First-principles data

When the reaction Ru(PhEt)(chd)* → Ru(PhEt)* + chd* on Ru(0001) precovered with 7.5 O per nm² (1.59 nm² cell, PhEt: ethylbenzene, chd: 1,3-cyclohexadiene) is calculated with harmonic transition-state theory on optB88-vdW//rev-vdW-DF2 (remark: the same calculation in rev-vdW-DF2 missed its lab check on clean surfaces' barriers; the path may rise further; only an estimate, as no saddle converged; may be too fast, as any rise to the separated fragments isn't counted), the log10 of the forward rate constant in s⁻¹ (200 °C) is 0.6, the log10 of the forward rate constant in s⁻¹ (300 °C) is 2.7 and the log10 of the forward rate constant in s⁻¹ (400 °C) is 4.1. When the reaction Rh(CH2CHCH2)3* → Rh(CH2CHCH2)2(CH2CHCH)* + H* on Rh(211) precovered with 2.2 CH2CHCH2 per nm² (1.78 nm² cell) is calculated with harmonic transition-state theory on RPBE//rev-vdW-DF2 (remark: may be too fast, as any rise to the separated fragments isn't counted; the reactant is unbound in this method, so this means little), the log10 of the forward rate constant in s⁻¹ (200 °C) is 12.1, the log10 of the forward rate constant in s⁻¹ (300 °C) is 12.3 and the log10 of the forward rate constant in s⁻¹ (400 °C) is 12.4. When the reaction Ir(EtCp)(CO)2* → Ir(CO)2* + (EtCp)* on Ir(111) precovered with 5.6 CO per nm² (1.61 nm² cell) is calculated with harmonic transition-state theory on RPBE//rev-vdW-DF2 (remark: may be too fast, as any rise to the separated fragments isn't counted; the reactant is unbound in this method, so this means little), the log10 of the forward rate constant in s⁻¹ (200 °C) is 6.5, the log10 of the forward rate constant in s⁻¹ (300 °C) is 7.7 and the log10 of the forward rate constant in s⁻¹ (400 °C) is 8.6. When the reaction MoCp(CO)2(NO)* → Mo(cyclo[CCHCHCHCH])(CO)2(NO)* + H* on Mo(110) precovered with 4.6 NH per nm² (1.75 nm² cell) is calculated with harmonic transition-state theory on optB88-vdW//rev-vdW-DF2 (remark: the same calculation in rev-vdW-DF2 missed its lab check on clean surfaces' barriers; an adsorbed state may be short-lived; the barrier may be far too high, as the path may not begin at the reactant's lowest pose; may be too fast, as any rise to the separated fragments isn't counted), the log10 of the forward rate constant in s⁻¹ (200 °C) is 2.4, the log10 of the forward rate constant in s⁻¹ (300 °C) is 4.3 and the log10 of the forward rate constant in s⁻¹ (400 °C) is 5.7.